N vacancy near the interface of SiO₂ on the polar faces of Al₀.₂₅Ga₀.₇₅N, 5.8 Å inside Al₀.₂₅Ga₀.₇₅N from its N-polar (0001̄) interface with SiO₂ (interface 2), bonded to 2 Al and 2 Ga; r2SCAN (remark: one site in one model; shallow levels aren't counted; includes a wider rearrangement of the stack); preferred charge state in the p-type limit (Fermi level at the Al₀.₂₅Ga₀.₇₅N VBM): 3 e; stable charge state at the CBM of Al₀.₂₅Ga₀.₇₅N: 0.00 e